Simulation summary

wurtzite BeO, potassium at an interstitial site by r2SCAN (remark: this charge state isn't settled; may be far off, from a poor partition) => net atomic charge of K from Bader analysis, defect charge state -1 0.70 e
c-BN, potassium at the boron position by r2SCAN (remark: this charge state isn't settled) => net atomic charge of K from Bader analysis, defect charge state 0 0.74 e